PBE0-D3(BJ) predicts that the gas-phase reaction InMe2(OtBu) → InMe2 + OtBu (remark: not checked against measurements) has a bond-breaking enthalpy at 298 K of 319.9 kJ/mol and an entropy change of the reaction at 298 K and 1 bar of 182 J/(mol K).
r²SCAN-D4//PBE0-D3(BJ) gives the gas-phase reaction Fe(dmp)3 → Fe(dmp)2 + dmp (dmp: 3-dimethylaminopropyl) (remark: not checked against measurements; a ground state's spin is unsure) a bond-breaking enthalpy at 298 K of 156.2 kJ/mol.
ωB97M(2)//PBE0-D3(BJ) gives the gas-phase reaction Ti(CH2Ph)(NMe2)3 → Ti(NMe2)3 + CH2Ph a bond-breaking enthalpy at 298 K of 254.5 kJ/mol.
PBE0-D3(BJ) gives the gas-phase reaction Co(dmp)3 → Co(dmp)2 + dmp (dmp: 3-dimethylaminopropyl) (remark: not checked against measurements; a ground state's spin is unsure) a bond-breaking enthalpy at 298 K of 102.5 kJ/mol and an entropy change of the reaction at 298 K and 1 bar of 241 J/(mol K).
PBE0-D3(BJ) predicts that the gas-phase reaction Ge(dmp)2 → Ge(dmp) + dmp (dmp: 3-dimethylaminopropyl) (remark: not checked against measurements) has a bond-breaking enthalpy at 298 K of 266.5 kJ/mol and an entropy change of the reaction at 298 K and 1 bar of 227 J/(mol K).
PBE0-D3(BJ) predicts that the gas-phase reaction MgCp(OtBu) → MgCp + OtBu (remark: not checked against measurements) has a bond-breaking enthalpy at 298 K of 377.0 kJ/mol and an entropy change of the reaction at 298 K and 1 bar of 171 J/(mol K).
CCSD(T)//PBE0-D3(BJ) predicts that the gas-phase reaction GeMe3(SiH3) → GeMe2(SiH3) + Me has a bond-breaking enthalpy at 298 K of 324.4 kJ/mol.
ωB97M(2)//PBE0-D3(BJ) gives the gas-phase reaction BiMe2(CF3) → BiMe2 + CF3 (remark: not checked against measurements) a bond-breaking enthalpy at 298 K of 227.5 kJ/mol.
CCSD(T)//PBE0-D3(BJ) gives the gas-phase reaction Mo(SiMe3)F5 → MoF5 + SiMe3 (remark: not checked against measurements) a bond-breaking enthalpy at 298 K of 153.3 kJ/mol.
PBE0-D3(BJ) gives the gas-phase reaction HfEtCl3 → HfEtCl2 + Cl (remark: not checked against measurements) a bond-breaking enthalpy at 298 K of 520.7 kJ/mol and an entropy change of the reaction at 298 K and 1 bar of 145 J/(mol K).
ωB97M(2)//PBE0-D3(BJ) predicts that the gas-phase reaction Ti(OMe)3(OSiMe3) → Ti(OMe)3 + OSiMe3 (remark: not checked against measurements) has a bond-breaking enthalpy at 298 K of 473.4 kJ/mol.
CCSD(T)//PBE0-D3(BJ) predicts that the gas-phase reaction ZrCl3(OiPr) → ZrCl3 + OiPr (remark: not checked against measurements) has a bond-breaking enthalpy at 298 K of 504.2 kJ/mol.
r²SCAN-D4//PBE0-D3(BJ) predicts that the gas-phase reaction SnCl3I → SnCl3 + I has a bond-breaking enthalpy at 298 K of 225.1 kJ/mol.
PBE0-D3(BJ) gives the gas-phase reaction TiCp(OH)3 → TiCp(OH)2 + OH (remark: not checked against measurements) a bond-breaking enthalpy at 298 K of 376.0 kJ/mol and an entropy change of the reaction at 298 K and 1 bar of 156 J/(mol K).
CCSD(T)//PBE0-D3(BJ) predicts that the gas-phase reaction SnCl(OH)3 → Sn(OH)3 + Cl has a bond-breaking enthalpy at 298 K of 365.3 kJ/mol.
CCSD(T)//PBE0-D3(BJ) gives the gas-phase reaction SnH2I2 → SnHI2 + H a bond-breaking enthalpy at 298 K of 290.5 kJ/mol.
CCSD(T)//PBE0-D3(BJ) gives the gas-phase reaction Sn(tBu)Cl3 → SnCl3 + tBu a bond-breaking enthalpy at 298 K of 270.0 kJ/mol.
ωB97M(2)//PBE0-D3(BJ) predicts that the gas-phase reaction TaCl5(NCMe) → TaCl5 + MeCN (NCMe: acetonitrile) (remark: not checked against measurements) has a bond-breaking enthalpy at 298 K of 82.1 kJ/mol.
CCSD(T)//PBE0-D3(BJ) predicts that the gas-phase reaction PH2(OMe) → PH2 + OMe (remark: not checked against measurements) has a bond-breaking enthalpy at 298 K of 331.5 kJ/mol.
r²SCAN-D4//PBE0-D3(BJ) gives the gas-phase reaction GaCl3(NHMe2) → GaCl3 + HNMe2 (remark: this method missed its lab check) a bond-breaking enthalpy at 298 K of 156.4 kJ/mol.
PBE0-D3(BJ) predicts that the gas-phase reaction Mg(nPr)2 → Mg(nPr) + nPr (remark: not checked against measurements) has a bond-breaking enthalpy at 298 K of 220.2 kJ/mol and an entropy change of the reaction at 298 K and 1 bar of 187 J/(mol K).
ωB97M-V//PBE0-D3(BJ) gives the gas-phase reaction NH2Br → NH2 + Br (remark: not checked against measurements) a bond-breaking enthalpy at 298 K of 207.6 kJ/mol, a free energy change ΔG for the reaction at 298 K, 1 bar of 172 kJ/mol, a free energy change ΔG for the reaction at 500 K, 1 bar of 148 kJ/mol and a free energy change ΔG for the reaction at 700 K, 1 bar of 123 kJ/mol.
ωB97M(2)//PBE0-D3(BJ) gives the gas-phase reaction BCl2(OMe) → BCl(OMe) + Cl (remark: not checked against measurements) a bond-breaking enthalpy at 298 K of 504.3 kJ/mol.
CCSD(T)//PBE0-D3(BJ) gives the gas-phase reaction P(OSiMe3)3 → P(OSiMe3)2 + OSiMe3 (remark: not checked against measurements) a bond-breaking enthalpy at 298 K of 462.2 kJ/mol.
ωB97M-V//PBE0-D3(BJ) predicts that the gas-phase reaction GeCl4(C2H4) → GeCl4 + C2H4 (remark: not checked against measurements; a ligand is only loosely held) has a bond-breaking enthalpy at 298 K of 5.4 kJ/mol, a free energy change ΔG for the reaction at 298 K, 1 bar of -25 kJ/mol, a free energy change ΔG for the reaction at 500 K, 1 bar of -49 kJ/mol and a free energy change ΔG for the reaction at 700 K, 1 bar of -74 kJ/mol.
CCSD(T)//PBE0-D3(BJ) gives the gas-phase reaction InMe → In + Me (remark: not checked against measurements; spin-orbit coupling is treated only roughly) a bond-breaking enthalpy at 298 K of 213.7 kJ/mol.
r²SCAN-D4//PBE0-D3(BJ) predicts that the gas-phase reaction GeF4(NH3) → GeF4 + NH3 (remark: not checked against measurements) has a bond-breaking enthalpy at 298 K of 75.7 kJ/mol.
PBE0-D3(BJ) predicts that the gas-phase reaction Zr(GeH3)Cl3 → ZrCl3 + GeH3 (remark: not checked against measurements) has a bond-breaking enthalpy at 298 K of 223.9 kJ/mol and an entropy change of the reaction at 298 K and 1 bar of 155 J/(mol K).
CCSD(T)//PBE0-D3(BJ) predicts that the gas-phase reaction BiMe2(OEt) → BiMe2 + OEt (remark: not checked against measurements) has a bond-breaking enthalpy at 298 K of 257.5 kJ/mol.
PBE0-D3(BJ) predicts that the gas-phase reaction SiF3(OAc) → SiF3 + OAc (remark: not checked against measurements) has a bond-breaking enthalpy at 298 K of 492.7 kJ/mol and an entropy change of the reaction at 298 K and 1 bar of 187 J/(mol K).
r²SCAN-D4//PBE0-D3(BJ) gives the gas-phase reaction Li(dmp) → Li + dmp (dmp: 3-dimethylaminopropyl) (remark: not checked against measurements) a bond-breaking enthalpy at 298 K of 213.2 kJ/mol.
ωB97M-V//PBE0-D3(BJ) gives the gas-phase reaction SiF3(OiPr) → SiF3 + OiPr (remark: not checked against measurements) a bond-breaking enthalpy at 298 K of 533.9 kJ/mol, a free energy change ΔG for the reaction at 298 K, 1 bar of 481 kJ/mol, a free energy change ΔG for the reaction at 500 K, 1 bar of 444 kJ/mol and a free energy change ΔG for the reaction at 700 K, 1 bar of 406 kJ/mol.